According to r2SCAN+rVV10, the band of the antisymmetric N-H stretch of weakly hydrogen-bonded NH2 bonded to Si (one mode per cell) at the reacting site after the step N-MoCl4* + NH3 → N-MoCl3(NH2)* + HCl (earlier: MoCl5 binds at N-H and loses Cl as HCl; one surface proton had also moved) on β-Si3N4(0001) with 6.0 NH2 and 6.0 NH per nm² (1.5 nm² cell) (remark: not checked against measurements; the product may have lower forms) has a surface-normal component of the infrared intensity per cell of 6.0 km/mol.
According to rev-vdW-DF2, an ordered monolayer of the thiol C11H24S (R-SH → RS* + ½ H2, R = undecyl) on bare Cu(100) surface (3.94 molecules per square nanometre, with 1 in the computational cell) (remark: this kind of calculation missed its lab check; without the metal adatoms that real thiolates bind; such changes were mostly too negative) has an overlayer-induced change in work function ΔW of -1.51 eV.